First-principles data

4H-SiC(000-1) with a monolayer of H (one on each outermost C atom), etch step (*Si)CH3 + H(g) → *Si• + CH4(g) (H• breaking the last C-Si back bond, from the C side; once the site has reacted with 2 H2), 0.98 nm² cell by rev-vdW-DF2//r2SCAN+rVV10 (remark: r2SCAN+rVV10 missed its lab check on barriers; a lower path may exist; on the hexagonally stacked one of this polytype's two terraces; semilocal DFT tends to lower or remove radicals' barriers) => activation barrier (from the adsorbed state) 0.15 eV, transition-state energy (relative to the separated reactants) 0.05 eV, overall barrier (largest rise from any state to a later one, desorption included) 0.15 eV
Si(111), with one Cl on each top Si atom, etch step F2(g) → F (on its neighbour Si) + F (on the site's own Si), with the surface's Si-Si and Si-Si (the named bond) parted, and Si-Cl formed (the first reaction of F2 near the Si-Si back bond of (*Si)2SiCl2; once the site has reacted with 1 Cl2), 1.15 nm² cell by RPBE//r2SCAN+rVV10 (remark: r2SCAN+rVV10 missed its lab check on barriers; a structure isn't fully relaxed; an adsorbed atom starts beneath the surface; another bond may react more easily; includes the strain of a crowded layer) => activation barrier (from the adsorbed state) 0.73 eV, transition-state energy (relative to the separated reactants) 0.81 eV, reverse barrier 7.54 eV, overall barrier (largest rise from any state to a later one) 0.81 eV
otherwise clean silicon (001) surface with 2×1 periodicity and a single phosphorus atom immediately below the reaction site, reaction SiH2Cl* → SiH2* + Cl* (decomposition of an adsorbed fragment; the group's Cl moves to a surface Si atom that is three or more bonds from its site, and its Si atom bonds to a surface Si atom that is two bonds from its site) at the two atoms of one dimer (Si-SiH2Cl and Si-Cl), 2.36 nm² cell by HSE06-D3(BJ)//r2SCAN+rVV10 (remark: r2SCAN+rVV10 missed its lab check on barriers; the reference surface relaxed to a lower form) => activation barrier (from the start of the path) 0.23 eV, reverse barrier 1.06 eV
clean GaAs (110), reaction PH3(g) → PH2* + H* (dissociative adsorption; PH2 goes to the Ga atom and H to the As atom) at two top atoms that face each other across a trough (bare Ga and bare As), 1.35 nm² cell by r2SCAN+rVV10 (remark: this method missed its lab check on barriers) => activation barrier (from the adsorbed state) 0.67 eV, transition-state energy (relative to the separated reactants) -0.15 eV, reverse barrier 0.13 eV
SiO<sub>2</sub>(10-10) face of α-quartz with a vicinal silanol density of 7.6 per nm², reaction O-H* + WF6 → O-WF5* + HF (first ligand exchange), 1.31 nm² cell by HSE06-D3(BJ)//r2SCAN+rVV10 (remark: r2SCAN+rVV10 missed its lab check on barriers) => activation barrier (from the adsorbed state) 0.64 eV, transition-state energy (relative to the separated reactants) 0.27 eV, reverse barrier (from the adsorbed products) 0.10 eV, overall barrier (largest rise from any state to a later one, desorption included) 0.64 eV
ScF3(100) at its fivefold site, ligand transfer F* + SiBr4 → Br* + SiFBr3, which hands Br to a top Sc atom (originally bonded to 5 F), 1.62 nm² cell by HSE06-D3(BJ)//r2SCAN+rVV10 (remark: r2SCAN+rVV10 missed its lab check on barriers) => activation barrier (from the adsorbed state) 0.29 eV, transition-state energy (relative to the separated reactants) -0.50 eV, reverse barrier (from the adsorbed products) 0.45 eV
clean (111) surface of gold, etch step HCl(g) → Cl (on 3 Au) + H (on 1 Au) (HCl breaking its H-Cl bond), 1.16 nm² cell by rev-vdW-DF2//r2SCAN+rVV10 (remark: not checked against measurements) => activation barrier (from the adsorbed state) 0.61 eV, transition-state energy (relative to the separated reactants) 0.42 eV, reverse barrier 0.28 eV, overall barrier (largest rise from any state to a later one) 0.61 eV
β-Si<sub>3</sub>N<sub>4</sub>(0001) slab capped with 6.0 NH<sub>2</sub>/nm² and 6.0 NH/nm², etch step (*N)2(*NH)SiF + HF(g) → (*N)2SiF2···*NH2 (HF adding across the Si-N back bond (to *NH); biaxially strained by +2%), 1.56 nm² cell by RPBE//r2SCAN+rVV10 (remark: r2SCAN+rVV10 missed its lab check on barriers; a higher saddle may lie on the way) => activation barrier (from the adsorbed state) 1.54 eV
fluorinated m-HfO<sub>2</sub>(-111), F areal density 18.3 × 10¹⁴ cm⁻², ligand transfer F* + CCl4 → Cl* + CFCl3, which hands Cl to a top Hf atom (originally bonded to 5 F and 3 O), 1.31 nm² cell by HSE06-D3(BJ)//r2SCAN+rVV10 (remark: r2SCAN+rVV10 missed its lab check on barriers; a lower path may exist; the starting site has a lower form; the surface is metastable, as it has a lower form) => activation barrier (from the adsorbed state) 1.16 eV, transition-state energy (relative to the separated reactants) 0.65 eV, reverse barrier (from the adsorbed products) 0.28 eV
otherwise hydrogen-covered germanium (001)-(2×1) surface, reaction CH3* + H* → CH4(g) (recombinative desorption) at neighbouring atoms of two dimers in one row (Ge-CH3 and Ge-H), 2.56 nm² cell by RPBE//r2SCAN+rVV10 (remark: r2SCAN+rVV10 missed its lab check on barriers) => activation barrier 2.29 eV, reverse barrier (from the adsorbed products) 1.63 eV
clean InAs (110), reaction Si2H6(g) → SiH3* + SiH3* (dissociative adsorption; SiH3 goes to the In atom and SiH3 to the As atom) at two bonded surface atoms (bare In and bare As), 1.57 nm² cell by ωB97M-V//r2SCAN+rVV10 (remark: r2SCAN+rVV10 missed its lab check on barriers) => activation barrier (from the adsorbed state) 1.61 eV, transition-state energy (relative to the separated reactants) 0.96 eV, reverse barrier 2.02 eV, overall barrier (largest rise from any state to a later one) 1.61 eV
monolayer WSe2, etch step ClF3(g) → ClF2 (near the surface, with no covalent bond to it) + F (on 1 Se), where the ClF2 is held as an anion (ClF3 breaking its Cl-F bond), 1.51 nm² cell by rev-vdW-DF2//r2SCAN+rVV10 (remark: not checked against measurements) => activation barrier (from the adsorbed state) 0.11 eV, transition-state energy (relative to the separated reactants) -0.40 eV, reverse barrier 0.32 eV
β-phase Ga<sub>2</sub>O<sub>3</sub>(010) surface after hydroxylation, with areal densities of 5.8 nm⁻² for terminal OH and 5.8 nm⁻² for bridging OH, reaction O-H* + Ti(OiPr)4 → O-Ti(OiPr)3* + iPrOH (first ligand exchange), 1.37 nm² cell by r2SCAN+rVV10 (remark: this method missed its lab check on barriers; crowded by its periodic images) => activation barrier (from the adsorbed state) 0.16 eV, transition-state energy (relative to the separated reactants) -1.79 eV, reverse barrier (from the adsorbed products) 0.16 eV
hydrogenated amorphous silicon, with 10% H (modelled as H12Si108), reaction Si-Si + HBr → Si-Br + H-Si of one molecule with one Si-Si bond, at one 2.33 Å bond picked for a low transition state, with the attacked Si bonded to 4 Si, and the leaving Si to 4 Si at angles of 89°, 111° and 134° to the bond by r2SCAN+rVV10 (remark: barely checked against measurements; a learned potential made the glass; other bonds change too; probably about 0.2 eV too low, to judge by coupled cluster on molecules; the attacked bond doesn't fully break) => activation barrier (from the molecule's lowest state beside the bond) 0.30 eV
hydroxylated (111) surface of bixbyite-type Y<sub>2</sub>O<sub>3</sub>, bearing 3.1 bridging OH groups per square nanometre, reaction O-H* + TiCl4 → O-TiCl3* + HCl (first ligand exchange), 1.94 nm² cell by rev-vdW-DF2//r2SCAN+rVV10 (remark: r2SCAN+rVV10 missed its lab check on barriers; a lower path may exist) => activation barrier (from the adsorbed state) 0.75 eV, transition-state energy (relative to the separated reactants) -1.92 eV, reverse barrier (from the adsorbed products) 0.03 eV
adsorbate-free Rh(111), reaction TaCl5 → TaCl4* + Cl* (dissociative adsorption), 0.99 nm² cell by r2SCAN+rVV10 (remark: this method missed its lab check on barriers; r2SCAN+rVV10's magnetism here may be an artefact) => activation barrier (from the adsorbed state) 0.07 eV, transition-state energy (relative to the separated reactants) -3.47 eV, reverse barrier 0.48 eV
amorphous SiBCN network in which 8% of the atoms are hydrogen (simulation cell Si<sub>28</sub>B<sub>24</sub>N<sub>54</sub>C<sub>8</sub>H<sub>10</sub>), reaction B-N + CH3OH → B-OCH3 + H-N of one molecule with one B-N bond, at one 1.45 Å bond picked for a low transition state, with the attacked B bonded to 3 N, and the leaving N to 1 H and 2 B at angles of 104° and 118° to the bond by rev-vdW-DF2 on r2SCAN+rVV10 geometries (remark: barely checked against measurements; the glass is a bond-switching model; this glass's gap and easiest reactions may be those of defects; probably about 0.2 eV too low, to judge by coupled cluster on molecules; next to no barrier is left with zero-point energy; the attacked bond doesn't fully break) => activation barrier (from the molecule's lowest state beside the bond) -0.01 eV
amorphous Ta2O5 with 4.7 OH per nm², etch step *Ta + *OH + HI(g) → *Ta-I + H2O(g) (HI turning OH into H2O), at a site with one Ta that starts bonded to O at 1.86, O at 1.90, O at 1.93, O at 1.97, O at 2.16 and O at 2.17 Å, 1.27 nm² cell by r2SCAN+rVV10 (remark: not checked against measurements; a higher saddle may lie on the way; one patch of a glass that a learned potential made; the saddle covers only a later part of the step; the surface is metastable, as it has a lower form) => activation barrier (from the start of the path) 0.43 eV, transition-state energy (relative to the separated reactants) -0.43 eV
Si<sub>0.5</sub>Ge<sub>0.5</sub>(100) surface with OH on the Si atom and H on the Ge atom of every dimer, on alternating sides of the dimer row, etch step (*GeH)(*Si)2Si(OH) + HF(g) → (*GeH)(*Si)2SiF + H2O(g) (HF replacing OH), at the Si that starts bonded to O at 1.66, Si at 2.35, Si at 2.36 and Ge at 2.47 Å, whose 1.66 Å bond breaks, 1.22 nm² cell by HSE06-D3(BJ)//r2SCAN+rVV10 with a CCSD(T) cluster correction (remark: r2SCAN+rVV10 missed its lab check on barriers; one random arrangement of the alloy) => activation barrier (from the adsorbed state) 1.31 eV, transition-state energy (relative to the separated reactants) 0.71 eV, reverse barrier (from the adsorbed products) 1.50 eV
β-ZrF<sub>4</sub> (100) surface, ligand transfer F* + CH3COCl → Cl* + CH3COF, which hands Cl to a top Zr atom (originally bonded to 6 F), 1.54 nm² cell by ωB97M-V//r2SCAN+rVV10 (remark: r2SCAN+rVV10 missed its lab check on barriers; a higher saddle may lie on the way; a lower path may exist) => activation barrier (from the adsorbed state) 1.01 eV, transition-state energy (relative to the separated reactants) -0.34 eV, reverse barrier (from an intermediate) 0.16 eV, overall barrier (largest rise from any state to a later one, desorption included) 1.40 eV
AlN(0001) with H background coverage around the reaction site, reaction Ga(C2H5)3(g) + NH2* → NH(Ga(C2H5)2)* + C2H6(g) (exchange with a surface group; the two bonds swap partners) at a surface Al atom, H on three top atoms in four, a neighbouring Al bears H, 1.00 nm² cell by HSE06-D3(BJ)//r2SCAN+rVV10 (remark: not checked against measurements; a higher saddle may lie on the way; a lower path may exist; the saddle covers only a later part of the step; the saddle may be that of another motion; the surface rearranged as it relaxed) => activation barrier (from an intermediate) 1.37 eV, transition-state energy (relative to the separated reactants) -1.29 eV, overall barrier (largest rise from any state to a later one, desorption included) 1.80 eV
hydroxylated (111) surface of bixbyite-type In<sub>2</sub>O<sub>3</sub>, bearing 3.4 bridging OH groups per square nanometre, reaction O-SnMe3* + H2O → O-SnMe2(OH)* + CH4 (co-reactant's ligand exchange; following O-H* + SnMe4 → O-SnMe3* + CH4; the grafted Sn is bonded to one O of the surface), 1.78 nm² cell by HSE06-D3(BJ)//r2SCAN+rVV10 (remark: r2SCAN+rVV10 missed its lab check on barriers; a higher saddle may lie on the way; the barrier may be largely the molecule's release from another site) => activation barrier (from the adsorbed state) 1.59 eV, transition-state energy (relative to the separated reactants) 0.59 eV, reverse barrier (from the adsorbed products) 1.50 eV
Al<sub>0.5</sub>Ga<sub>0.5</sub>N(0001) that is otherwise H-covered, reaction NH3(g) + CH3* → NH2* + CH4(g) (exchange with a surface group; the molecule's H atom bonds to the surface group's C atom, and the rest of the molecule stays on the surface) at a surface Ga atom, H on three top atoms in four, a neighbouring Ga bears H, 1.02 nm² cell by r2SCAN+rVV10 (remark: not checked against measurements; one random arrangement of the alloy) => activation barrier (from the adsorbed state) 1.52 eV, transition-state energy (relative to the separated reactants) -0.92 eV, reverse barrier (from the adsorbed products) 0.58 eV
adsorbate-free W(110), reaction W(CO)5* → W(CO)4* + CO* (further dissociation; following W(CO)6 → W(CO)5* + CO*; the grafted W is bonded to four W of the surface), 1.13 nm² cell by r2SCAN+rVV10 (remark: not checked against measurements) => activation barrier (from the start of the path) 0.28 eV, reverse barrier 0.01 eV
unpassivated GaN(10-10) surface, etch step NF3(g) → 3 F (each on 1 Ga) + N (on 1 N), which frees N2, with the surface's Ga-N formed, and Ga-N and Ga-N parted (NF3 breaking its N-F bond), 0.99 nm² cell by r2SCAN+rVV10 (remark: not checked against measurements) => activation barrier (from the adsorbed state) 0.10 eV, transition-state energy (relative to the separated reactants) -0.32 eV, reverse barrier 7.85 eV, overall barrier (largest rise from any state to a later one) 0.10 eV
adsorbate-free Mo(110), reaction Ti(NMe2)3* → Ti(NMe2)2* + NMe2* (further dissociation; following Ti(NMe2)4 → Ti(NMe2)3* + NMe2*; the grafted Ti is bonded to four Mo of the surface), 1.12 nm² cell by rev-vdW-DF2//r2SCAN+rVV10 (remark: not checked against measurements) => activation barrier 0.63 eV, reverse barrier 0.25 eV
Si<sub>28</sub>B<sub>6</sub>P<sub>4</sub>O<sub>75</sub> model of BPSG with three B and two P for every 14 Si, reaction B-O + CH3OH → B-OCH3 + H-O of one molecule with one B-O bond, mean over 3 typical bonds by rev-vdW-DF2 on r2SCAN+rVV10 geometries (remark: barely checked against measurements; the glass is a bond-switching model; probably about 0.2 eV too low, to judge by coupled cluster on molecules; at some sites the attacked bond doesn't fully break; at some sites it includes the molecule's move from another atom, where it may react more easily) => activation barrier (from the molecule's lowest state beside the bond) 1.55 eV
Cl-covered Ru(10-10) (1.1 Cl atoms per nm² on the terrace), etch step *RuCl + *Cl → RuCl2(g) (the Ru is an adatom, and takes Cl from the terrace), 0.92 nm² cell by r2SCAN+rVV10 (remark: not checked against measurements; r2SCAN+rVV10's magnetism here may be an artefact; the saddle may be that of another motion) => activation barrier 0.45 eV, reverse barrier (from the adsorbed products) 0.16 eV
clean wurtzite ZnO(10-10) surface, reaction ZrCp(NMe2)3 → Zr(C5H5)(NMe2)2* + NMe2* (dissociative adsorption), 1.34 nm² cell by HSE06-D3(BJ)//r2SCAN+rVV10 (remark: r2SCAN+rVV10 missed its lab check on barriers; a higher saddle may lie on the way; a lower path may exist; crowded by its periodic images; the saddle covers only a later part of the step) => activation barrier (from the adsorbed state) 0.83 eV, transition-state energy (relative to the separated reactants) -2.33 eV
clean AlSb(110), reaction H2S(g) → SH* + H* (dissociative adsorption; SH goes to the Al atom and H to the Sb atom) at two bonded surface atoms (bare Al and bare Sb), 1.61 nm² cell by rev-vdW-DF2//r2SCAN+rVV10 (remark: r2SCAN+rVV10 missed its lab check on barriers) => activation barrier (from the adsorbed state) 0.80 eV, transition-state energy (relative to the separated reactants) -0.09 eV, reverse barrier 0.64 eV
H-covered Ge(001)-2×1, reaction SiH3(g) + H* → SiH4(g) (abstraction by a radical) at a surface Sn atom next to Ge, 2.56 nm² cell by r2SCAN+rVV10 (remark: this method missed its lab check on barriers; no saddle was found) => activation barrier (from the start of the path) 0.00 eV, overall barrier (largest rise from any state to a later one, desorption included) 0.22 eV